With DFT-PBEsol, we obtain for vanadium replacing Sc in monoclinic wolframite scandium niobate (1 out of 4) a total spin moment per cell of 2 Bohr magnetons and a largest local magnetic moment (spin contribution) of 1.473 Bohr magnetons.